Computed values

Calculations on antimony on the aluminum site in zinc-blende AlP [F-43m, cubic] (+2 charge state, 1 × 10²⁰ defects per cm³, at 300 K within the relaxation time approximation, excluding scattering by free carriers) with r2SCAN + T-matrix and Boltzmann transport (remark: this method missed its lab check on dopants that give free carriers; the defect's scattering is probably a little low) yield a phonon frequency at 50% thermal conductivity accumulation of 3.5 THz and a phonon mean free path Λ corresponding to a normalized cumulative thermal conductivity of 50% of 69 nm.
With PBE0-D3(BJ) on r2SCAN+rVV10 geometries, we obtain for the reaction Si-CH3 + H2 → Si-H + CH4 of one molecule with one Si-CH3 bond in organosilicate glass (SiCOH) with CH3/Si = 2/3 (Si27C18O45H54 model) (one bond selected for low E_TS, r = 1.83 Å, θ(Si–C–X) = 110°/111°/113°, nearest neighbors of attacked Si: 3 O and 1 C, of leaving C: 3 H and 1 Si) (remark: the same calculation in r2SCAN+rVV10 missed its lab check on reaction energies; the glass is a bond-switching model) an overall reaction energy from the separated molecule and glass to the reacted glass and gaseous by-product (negative if exothermic) of -0.09 eV.
With r2SCAN, we obtain for copper in an interstitial position in beta-Ga2O3 [C2/m, monoclinic] (ground-state configuration along the migration path) (remark: a rival form or path lies close; the supercell may bias an open shell's anisotropy; not checked against measurements) a lowest principal value of the elastic dipole tensor for q = +2, E_F = E_VBM (positive = expansive) of 6.1 eV, a middle of the three eigenvalues of the elastic dipole P, charge state q = +2, Fermi level pinned at the VBM, P > 0 for expansion of 13.9 eV and a highest principal component of the elastic dipole tensor, P_max (charge state +2, Fermi level at the valence band maximum, positive for expansion of the host) of 22.6 eV.
With CCSD(T)//ωB97X-D3(BJ), we obtain for the gas-phase dissociation SiHF2Cl → SiHFCl + F (remark: not checked against measurements) a BDE at 0 K of 6.89 eV.
Calculations on an yttrium interstitial in Al3Y [P6_3/mmc, hexagonal] (Y-Al dumbbell on the Al site, approximately along ⟨1-10⟩) with RPBE + dilute-defect thermodynamics with r2SCAN vibrations (remark: not checked against measurements) yield a log10 c_eq (per lattice site) at 400 °C, stoichiometric composition of -30.5, a log₁₀ of the thermal-equilibrium defect concentration per lattice site at 400 °C for an 0.2 at.% Al excess of -36.2 and a log₁₀ of the thermal-equilibrium defect concentration per lattice site at 400 °C for an 0.2 at.% Y excess of -19.9.
With HSE06 on r2SCAN geometries, we obtain for an O atom (bonded to 3 In and 1 Zn; 2.69 Å from the defect) at an O vacancy holding one H (charge -1; as H on metal; the missing O was bonded to 1 In and 2 Zn; nearest metals Zn at 1.8 Å, Zn at 2.0 Å, In at 2.2 Å, In at 3.2 Å and Zn at 3.3 Å) in a-InZnO (In:Zn = 1:2) (remark: such values missed their lab check; a learned potential made the glass; it may ionize in a larger cell; metals trap two of the electrons, and in HSE06 such forms are almost never as stable as charge +1) a ¹⁷O quadrupole coupling C_Q (eQV_zz/h) of 2.97 MHz.
With PBEsol ΔSCF on r2SCAN+rVV10 geometries, we obtain for a C atom (in C4H10Al; bonded to 3 H and C; one of 2 alike) of reacted AlEt3 (split into C4H10Al (on O) and C2H5 (on Si)) on amorphous SiO2 with 4.1 Si-CH3 groups/nm² (coverage 0.69 × 10¹⁴ cm⁻²) (remark: not checked against measurements; one small patch, and a learned potential made the glass; other products may be lower) a ΔBE(C 1s) vs. C bonded to 3 H and C in AlEt3(g) of -0.17 eV.
With r2SCAN+rVV10, we obtain for monoclinic HfO2, space group P21/c (epitaxially strained to the (101) plane of the polar phase at -3% biaxial strain, in its own lowest-energy orientation) (remark: the monoclinic phase is strongly distorted) a mean Z* of Hf of 5.22 e and a mean Z* of O of -2.61 e.
With r2SCAN, we obtain for Pca2₁ Hf0.5Zr0.5O2 with 6.25% Ti on the cation sites (lattice-matched to the polar phase's (001) plane under -2% biaxial strain, own minimum-energy orientation, cation disorder from a single Hf15Zr15Ti2O64 SQS) (remark: not checked against measurements) a shortest edge length of the pseudo-cubic unit cell of 4.930 Å, an intermediate pseudocubic lattice parameter of 5.160 Å and a longest cell edge in the pseudocubic setting of 5.281 Å.
With DD-RSH-CAM, we obtain for lead on the aluminum site in AlN (remark: spin-orbit coupling matters here, and is left out; a charge may not be stable; this method missed its lab check) a (+/0) defect level above the top of the valence band of 4.15 eV, a (+/0) defect level below the bottom of the conduction band of 2.25 eV, a (0/-) defect level above the top of the valence band of 4.30 eV and a (0/-) defect level below the bottom of the conduction band of 2.09 eV.
With RPBE, we obtain for LiNbO3 [R3c, rhombohedral] (LiNbO3-type phase, stretched in the [10-1-1] direction under uniaxial stress conditions) a true tensile stress σ at ε = 1% of 0.75 GPa, a true tensile stress σ at ε = 2.5% of 1.72 GPa, a true tensile stress σ at ε = 5% of 2.81 GPa, a true tensile stress σ at ε = 6.2% of 3.00 GPa and a true tensile stress σ at ε = 7.5% of 2.89 GPa.
Calculations on a W vacancy in a stack of monoclinic HfO2(010) between W(110) electrodes with 5.6 more O per nm² (interface 1, first electrode layer from the oxide, 1 oxygen and 10 tungsten neighbours, N = 9.4×10¹³ cm⁻²) with r2SCAN (remark: one site in one model) yield a shortest distance across the vacancy, W-W of 2.61 Å.
With rev-vdW-DF2, we obtain for SiClCH3* → CH3* + SiCl* on Si-terminated Mo3Si(110) (remark: this method missed its lab check) a transition-state energy relative to the adsorbed reactant of 1.24 eV.
Calculations on a Ga atom (with a share of the trapped electrons; neighbours O at 1.91, 1.94 and 2.02 Å; nearest metal In at 2.91 Å; 1.58 Å from the defect) at an O vacancy (charge 0; the missing O was bonded to 2 In and 1 Ga; nearest metals Ga at 1.6 Å, In at 2.2 Å, In at 2.6 Å, Ga at 3.0 Å and In at 3.6 Å) in a-InGaO (In:Ga = 3:1) with LAK on r2SCAN geometries (remark: such values missed their lab check; a learned potential made the glass) yield a ⁷¹Ga quadrupolar coupling constant C_Q of -21.2 MHz and an asymmetry parameter of the nuclear quadrupole interaction of 0.76.
With HSE06, we obtain for Nb on Si's site in β-Si3N4 [P63/m] (in its lowest form at each charge) (remark: not checked against measurements) an Ω_rel for q = -1 with E_F at the valence-band maximum of 11.8 Å^3 and a relaxation volume (charge state -1, electron reservoir at the CBM) of 9.6 Å^3.
Calculations on the reaction of adsorbed Al(CH3)2 with adsorbed WF6 to form adsorbed Al(CH3)2F and WF5 on W(110) with rev-vdW-DF2 (remark: this method puts whole depositions too far uphill; an adsorbed state has a lower form, perhaps behind a barrier; a bond is so stretched that an adsorbate may be little more than its pieces) yield a ΔE of reaction with adsorbates at infinite separation of -2.58 eV.
Calculations on Ta3B4 [Immm] (r2SCAN structure, axes a < b < c) with HSE06 + Boltzmann transport with a constant mean free path (remark: the same calculation in r2SCAN missed its lab check) yield a Hall carrier concentration n_H at 295 K (from the magnitude of the mean R_H) of 5.51 ×10²² cm⁻³ and a Hall-effect mobility at 295 K per nm of carrier mean free path of 1.05 cm²/Vs.
With PBEsol + Boltzmann transport with a constant mean free path, we obtain for YAl2Si2 [P-3m1, trigonal] (after r2SCAN structural relaxation) (remark: the same calculation in r2SCAN missed its lab check; so anisotropic that a polycrystal's value can lie far from the mean) an ordinary Hall coefficient R_0 at 295 K in a weak field parallel to a (negative for electron-like carriers) of -7.22 ×10⁻¹⁰ m³/C, an ordinary part of the weak-field Hall coefficient at 295 K for H//c (R_H < 0 if electron-like) of -2.05 ×10⁻¹⁰ m³/C and an orientation-averaged normal Hall coefficient at 295 K (low field, negative for n-type conduction) of -5.50 ×10⁻¹⁰ m³/C.
Calculations on a free-standing (011) film of 4 cation layers cut from polar orthorhombic (Pca21) Hf0.5Zr0.5O2 (polar axis c, Hf and Zr in alternate planes, 1×2 cell, with 1 × (O²⁻ added on the positive face and O²⁻ taken off on the negative face) per 75 Å² cell, faces named by its polarization as cut) with r2SCAN+rVV10 (remark: not checked against measurements; the film left that phase as it relaxed, and what it became depends on the search) yield a surface excess energy per unit area relative to the parent crystal, averaged over both sides of 1.734 J/m², an energy with respect to the bulk monoclinic (P21/c) phase of 1052.8 meV per cation, a ΔE per added surface charge pair vs. the bare slab (ΔE < 0 is favorable) of -2.711 eV and a vacuum level of the positively polarized surface relative to the negatively polarized surface of 0.74 eV.
Calculations on a surface Ru atom (bonded to 9 Ru, and to Br of the adsorbate; 1.2 Å below the adsorbate-free surface's top heavy atom) beside intact adsorbed HBr on Ru(0001)-p(2×2)-O (θ = 1/4, hcp sites) (coverage 0.99 × 10¹⁴ cm⁻²) with r2SCAN on r2SCAN+rVV10 geometries (remark: at best metastable, as a reacted form is lower) yield a ground-state QTAIM charge of Ru of 0.04 e and a Bader charge on Ru in the core-hole state, including the charge of the hole of -0.25 e.
With PBEsol + transition-state theory with r2SCAN vibrations, we obtain for an isolated surface vacancy on fcc-Cu(210) (unreconstructed) (remark: the same calculation in r2SCAN missed its lab check on pure metals' adatoms; this ideal face wouldn't be stable in equilibrium) a log₁₀(D_∥ / cm² s⁻¹) of the defect at 300 °C, parallel to [001] of -7.3.
Calculations on the etch step (*Si)SiCl3 + HF(g) → *SiH + SiCl3F(g) (HF breaking the last Si-Si back bond) on H-terminated Si(111) with one H per top-layer Si atom (1.15 nm² surface cell) with HSE06-D3(BJ)//r2SCAN+rVV10 (remark: r2SCAN+rVV10 missed its lab check on barriers) yield an activation energy E_a, referenced to the adsorbed state of 2.03 eV, a transition-state energy relative to the separated reactants of 1.84 eV and a reverse barrier height referenced to the adsorbed products of 2.70 eV.
With ωB97M-V//ωB97X-D3(BJ), we obtain for the gas-phase dissociation Ru(MeCp)H⁻ → Ru(MeCp) + H⁻ (remark: not checked against measurements; a ground state's spin is unsure) an E_diss at 0 K of 2.96 eV.
Calculations on layered hexagonal (held flat) GaN with La on 16.7% of the cation sites (clamped to the wurtzite phase's (0001) plane at +3% biaxial strain, one quasi-random Ga40La8N48 cell) with r2SCAN (remark: not checked against measurements) yield an a-axis lattice parameter of 3.421 Å and a c lattice parameter of 5.148 Å.
Calculations on EtCOOH adsorbed on bare C54-TiSi2(001) (molecular adsorbate, areal density 0.64 nm⁻²) with optB88-vdW (remark: the thin slab distorts; the surface is metastable, as it has a lower form; a bond of the surface opens) yield a shortest adsorbate–surface O–Ti distance of 2.16 Å.
Calculations on a shorted capacitor of polar (Pca21) Hf0.5Zr0.5O2 (001) on W(110) and under Mo(110) (8 cation planes thick, ordered alloy, bcc W and bcc Mo strained to fit the film, abrupt single-domain model, polarization counted from cubic fluorite, polarized toward the top interface) with RPBE on r2SCAN+rVV10 geometries (remark: the same calculation in HSE06 missed its lab check) yield an electron Schottky barrier height with polarization pointing away from the interface of 1.37 eV, a Φ_n (P pointing toward the interface) of 1.26 eV, a Schottky barrier for holes Φ_Bp (P away from the contact) of 2.79 eV and a hole barrier Φ_h at the interface with positive bound polarization charge of 2.90 eV.
Calculations on SiH3SiH2 on the (110) surface of molybdenum precovered with 10.7 silicon atoms per nm² (surface cell area 1.12 nm²) with r2SCAN+rVV10//rev-vdW-DF2 (remark: the same calculation in rev-vdW-DF2 missed its lab check on clean surfaces) yield a formation energy ΔE_f with respect to gaseous SiH4 and H2 of -1.03 eV and a ΔΔE_ads vs. clean surface (positive = weaker binding) of 1.45 eV.
Calculations on the reaction [Al(H2O)6]³⁺ + C5H8NO2⁻ ⇌ [Al(C5H9NO2)(OH)(H2O)4]²⁺ + H2O in aqueous solution (ligand, in any protonation state: L-prolinate) with r2SCAN-D4/SMD//B3LYP-D4 with 12 explicit outer waters (remark: the same calculation in ωB97M-V/SMD missed its lab check; the method's mean absolute error on like measurements is 1.9 log units) yield a log₁₀ K_bind (25 °C) of 7.4.
Calculations on the reaction HF + SiF2(CH2SiH3)2 → SiH3(CH3) + SiF3(CH2SiH3) in aqueous solution (1 mol dm⁻³ in pure water, undissociated forms, no explicit solvent) with DLPNO-CCSD(T)/CBS//B3LYP-D4 plus ωB97M-V/SMD solvation (remark: checked against only a few measurements; the continuum hydrates HF too weakly) yield a Δ_rG(25 °C) of -122.4 kJ mol⁻¹.
Calculations on dissociative electron attachment to gas-phase GaCl2(NH2) yielding GaCl(NH2)⁻ + Cl with PBE0-D3(BJ)//ωB97X-D3(BJ) (remark: not checked against measurements) yield a thermochemical threshold at 0 K of 2.09 eV.
Calculations on an In atom (bonded to 6 O; 3.88 Å from the defect) at an O vacancy holding one H (charge +1; as H on metal; the missing O was bonded to 1 Ga and 3 Zn; nearest metals Ga at 1.7 Å, Zn at 2.1 Å, Zn at 2.1 Å, Zn at 2.3 Å and Ga at 3.0 Å) in amorphous In-Ga-Zn oxide (In:Ga:Zn = 1:3:2) with HSE06 on r2SCAN geometries (remark: such values missed their lab check, which had only other elements; a learned potential made the glass) yield a ¹¹⁵In NQCC (C_Q) of 296 MHz.
Calculations on the gas-phase ion-pair formation e⁻ + Ti(NMe2)4 → Ti(NMe2)3⁺ + NMe2⁻ + e⁻ with PBE0-D3(BJ)//ωB97X-D3(BJ) (remark: not checked against measurements) yield a thermochemical threshold at 0 K of 8.46 eV.